Computed values

RuO4(ads) on TiN(111) with NH termination, one NH on every next nitrogen lattice site, non-dissociative adsorption, θ = 1.08 nm⁻² by rev-vdW-DF2 (remark: an idealized termination; a bond of the surface opens) → shortest bond from adsorbate O to surface Ti 1.94 angstrom